Computed values

Crystal & Space group & Functional & Result \\
\hline
TiMn2Rh & I4/mmm & r2SCAN & density ρ 7.54 g/cm3; E$_{compound}$ − E$_{competing}$ phases 94 meV/atom; cohesion energy 4.51 eV atom⁻¹; DOS at the Fermi level 0.75 per eV per atom \\
V$_2$MoO$_8$ & Pmmn, #59 & r2SCAN+rVV10 & density ρ 3.81 g/cm3; E$_{compound}$ − E$_{competing}$ phases 34 meV/atom; cohesion energy 5.84 eV atom⁻¹ \\
Ba$_2$WS$_5$ & P2$_1$/c, #14 & r2SCAN+rVV10 & density ρ 4.43 g/cm3; E$_{compound}$ − E$_{competing}$ phases 56 meV/atom; cohesion energy 5.06 eV atom⁻¹ \\
TiPd$_3$Si$_3$ & P$\bar{6}$2m, #189 & r2SCAN & density ρ 7.54 g/cm3; E$_{compound}$ − E$_{competing}$ phases 94 meV/atom; cohesion energy 5.00 eV atom⁻¹; DOS at the Fermi level 0.39 per eV per atom \\